Computed values

Formula, Case, Theory, Remark, Result
α-cristobalite SiO2(101) with 4.9 single silanols per nm², "C atom (in C8H21N2Sn; bonded to 3 H and N; one of 4 alike) of the adsorbed product of the step O-H* + Sn(tBu)(NMe2)3 → O-Sn(tBu)(NMe2)2* + HNMe2, coverage 0.61 per nm²", r2SCAN on r2SCAN+rVV10 geometries, the product may have lower forms, ground-state partial charge on C from Bader analysis 0.35 e; Bader charge of C with the core hole (hole charge included) -0.77 e; increase in the adsorbate's Bader electron population with the core hole (an overestimate of the charge transfer) 0.08; CLS_max − CLS_min for C 1s over like atoms (initial state) 0.52 eV
hydroxylated m-HfO2(-111) with terminal and bridging OH coverages of 2.3 and 2.3 nm⁻², "C atom (bonded to O and 2 C; one of 2 alike) of intact adsorbed 2,2,6,6-tetramethyl-3,5-heptanedione (enol), coverage 0.57 per nm²", r2SCAN on r2SCAN+rVV10 geometries, "at best metastable, as a reacted form is lower", ground-state partial charge on C from Bader analysis 0.49 e; CLS_max − CLS_min for C 1s over like atoms (initial state) 0.06 eV